Hf on Si's site at the perfect 60° dislocation in Si (Fd-3m) (Burgers vector 1/2⟨110⟩, line along ⟨110⟩, glide plane (111), core structure: glide set, with a 5/7 ring and its core atoms paired along the line, one defect per 15.4 Å of line) was studied in r2SCAN, where its nearest-neighbour distance of Hf in the bulk, charge state 0 equals 2.58 Å, its Löwdin charge of Hf in the bulk, charge state 0 equals 0.87 e and its V_rel in bulk (charge state 0) equals 14.7 Å³.